Calculated properties

Crystal	Space group	System	Functional	Result
Ni3CoSi8	Cmmm	neutral nickel vacancy (V_Ni) (site 2 of 2), 24-atom simulation cell	DFT-LDA	DOS within ~0.4 eV of EF 0.258 states/eV per atom
Cu8Se	I4/mmm	-	PET-MAD-S 1.6 (machine-learned potential)	C44 55.71 GPa; isotropic Poisson ratio (VRH) 0.362; polycrystalline longitudinal sound velocity 4.375 km/s; transverse wave speed cT in a polycrystalline solid 2.033 km/s; Debye characteristic temperature from elastic data 294.7 K